DFT results

Task: estimate the r2SCAN + spin-orbit coupling result for mobile electrons in monoclinic O7Ta2Zn2 (#15).
Answer: absolute Seebeck coefficient S(T = 300 K) at doping level N = 1e+18 cm⁻³ -594 uV/K, absolute Seebeck coefficient S(T = 300 K) at doping level N = 1e+19 cm⁻³ -397 uV/K, absolute Seebeck coefficient S(T = 300 K) at doping level N = 1e+20 cm⁻³ -206 uV/K and absolute Seebeck coefficient S(T = 300 K) at doping level N = 1e+21 cm⁻³ -56 uV/K

Task: estimate the r²SCAN result for trigonal Ca3S2Se (#164).
Answer: distance to the convex hull 7 meV atom⁻¹, cohesive energy of the solid 4.86 eV/atom and mass density 3.03 g/cm^3

Q: What does r2SCAN + spin-orbit coupling give for holes in Sr2LaGaO5 (Fmmm)?
A: The absolute Seebeck coefficient S(T = 600 K) at doping level N = 1e+18 cm⁻³ is 708 uV/K, the absolute Seebeck coefficient S(T = 600 K) at doping level N = 1e+19 cm⁻³ is 510 uV/K, the absolute Seebeck coefficient S(T = 600 K) at doping level N = 1e+20 cm⁻³ is 315 uV/K and the absolute Seebeck coefficient S(T = 600 K) at doping level N = 1e+21 cm⁻³ is 144 uV/K.

Q: What does r2SCAN+rVV10 give for trigonal SeSr3Te2 (#164) (temperature: 600 K)?
A: The phonon thermal conductivity (κph) is 3.0 W/(m·K), the κ_lat without phonon-isotope scattering is 3.0 W/(m·K), the κph with boundary scattering for 100 nm grains is 2.4 W/(m·K), the lattice thermal diffusivity is 2.5 mm²/s, the isochoric heat capacity per unit volume is 1.19 MJ/(m³ K) and the heat-capacity-weighted anharmonic phonon linewidth as a percentage of frequency is 2.3.

Task: estimate the r2SCAN and r2SCAN+rVV10 result for Zn3BeTe4 (P-43m).
Answer: largest component of the Pockels tensor 2.86 pm/V, maximum electro-optic figure of merit n³r 59.7 pm/V, maximum electro-optic figure of merit n³r/ε (ε along the field) 6.07 pm/V and refractive index 2.754

Task: estimate the HSE06 + spin-orbit coupling result for Sr3Al2Ge2 (Immm).
Answer: electrical conductivity per relaxation time σ/τ of the undoped material at room temperature 130 ×10¹⁸ per Ω m s, electrical conductivity per relaxation time σ/τ of the undoped material at 600 K 120 ×10¹⁸ per Ω m s and electrical conductivity per relaxation time σ/τ of the undoped material at 900 K 120 ×10¹⁸ per Ω m s

Q: What does r²SCAN give for orthorhombic CaGe2O5?
A: The average frequency weighted by the Ca partial VDOS is 244 1/cm, the average frequency weighted by the Ge partial VDOS is 288 1/cm and the average frequency weighted by the O partial VDOS is 492 1/cm.

Task: estimate the r2SCAN+rVV10 and r2SCAN result for BiInSe3 (R3m).
Answer: maximum TSM electromechanical coupling k² 33.3 %, highest transverse thin-film piezoelectric coefficient e31,f 3.09 C/m2 and max. energy harvesting FoM 17.3 GPa

Q: What does r²SCAN give for tetragonal Be4SeTe3 (#115)?
A: The effective e33 along the optimum direction is 0.31 C/m2, the piezoelectric coefficient d33 maximized over crystal orientation is 2.8 pC/N, the maximum piezoelectric strain constant in shear is 5.0 pC/N, the hydrostatic charge coefficient dh (absolute value) is 0.0 pC/N, the longitudinal g_max is 38.2 mV m/N and the largest squared electromechanical coupling coefficient for thickness vibration is 1.0 %.

Task: estimate the r²SCAN result for NaReO4 (I41/a).
Answer: nearest-neighbour Re–O distance 1.73 Å and nearest-neighbour Na–O distance 2.50 Å

Task: estimate the r2SCAN+rVV10 result for B2S2O9 (C2) (at 600 K).
Answer: upper cut-off frequency enclosing 50% of the integrated spectral thermal conductivity κ(ω) for 100 nm grains 138 1/cm and upper cut-off frequency enclosing 90% of the integrated spectral thermal conductivity κ(ω) for 100 nm grains 536 1/cm

Task: estimate the r2SCAN+rVV10 result for monoclinic GeO4Pd (#12).
Answer: per-axis rms displacement of Pd atoms from equilibrium at 298 K 0.062 Å, per-axis rms displacement of Ge atoms from equilibrium at 298 K 0.069 Å and per-axis rms displacement of O atoms from equilibrium at 298 K 0.075 Å

Q: What does r²SCAN give for tetragonal BaFPZn (#129)?
A: The phonon cutoff frequency is 366 1/cm, the frequency of the highest longitudinal optical (LO) mode at the Γ point is 366 1/cm, the mean vibrational frequency is 175 1/cm, the Debye temperature ΘD based on the mean phonon frequency ⟨ω⟩ is 336 K, the width of the widest forbidden frequency range between phonon bands is 28 1/cm and the vibrational zero-point energy is 32.6 meV atom⁻¹.

Q: What does r2SCAN + spin-orbit coupling give for mobile electrons in fluorite-type Cl2Sr (#225)?
A: The absolute Seebeck coefficient S(T = 900 K) at doping level N = 1e+18 cm⁻³ is -704 uV/K, the absolute Seebeck coefficient S(T = 900 K) at doping level N = 1e+19 cm⁻³ is -506 uV/K, the absolute Seebeck coefficient S(T = 900 K) at doping level N = 1e+20 cm⁻³ is -310 uV/K and the absolute Seebeck coefficient S(T = 900 K) at doping level N = 1e+21 cm⁻³ is -132 uV/K.

Q: What does HSE06 + spin-orbit coupling give for monoclinic BiS3Sb3Te3 (#8)?
A: The Seebeck coefficient at zero doping and 300 K with 1/τ(E) ∝ DOS(E) is -50 uV/K, the Seebeck coefficient at zero doping and 600 K with 1/τ(E) ∝ DOS(E) is -31 uV/K and the Seebeck coefficient at zero doping and 900 K with 1/τ(E) ∝ DOS(E) is -34 uV/K.

Q: What does r2SCAN+rVV10 and r2SCAN give for monoclinic Al3AsSe3 (#8)?
A: The maximum TSM electromechanical coupling k² is 0.9 %, the highest transverse thin-film piezoelectric coefficient e31,f is 0.14 C/m2 and the max. energy harvesting FoM is 0.28 GPa.